DFT results

Q: What does r²SCAN give for In2MnSnS4 (indium manganese tin sulfide) in No. 121?
A: The average volume per atom is 24.9 Å3/atom.

Q: What does HSE give for Mg4RhCu in I422 (+2.25% shear strain between [110] and [001])?
A: The density of states within about 0.2 eV of the Fermi energy is 0.175 states/eV per atom, the E_strain is 1.032 meV per atom and the shearing stress is 0.824 GPa.

Task: estimate the PET-MAD-S 1.6 (machine-learned potential) result for TlHgInCl6 (thallium mercury indium chloride) in No. 149.
Answer: average volume per atom 31.4 Å3/atom

Task: estimate the HSEsol result for ordered Cs0.5Rb1.5Se in No. 115.
Answer: θD^el 130.1 K

Q: What does GGA-PBEsol give for Al5P4As in R3m?
A: The hole effective mass mh* harmonically averaged over directions is 0.363 m0, the G_Hill is 44.43 GPa, the aggregate Young's modulus Y (VRH) is 113.3 GPa, the C11 is 151.8 GPa and the C12 is 54.53 GPa.

Q: What does MACE-MPA-0 (machine-learned potential) give for the Zr-Cu-Ga compound ZrCu2Ga in No. 194?
A: The wavenumber of the lowest-lying optical phonon at the Brillouin zone centre (negative if imaginary) is 88.32 cm-1.

Task: estimate the evGW0@PBEsol result for Sr4SnTe5 in I4/mmm (-0.75% uniaxial strain along [001]).
Answer: calculated VBM–CBM gap 1.28 eV

Task: estimate the GGA-PBEsol result for SrAg2S2 (strontium silver sulfide) in No. 141 (+2% [110] uniaxial strain).
Answer: E_strain 0.939 meV per atom and σ_uniaxial (tensile > 0) 0.656 GPa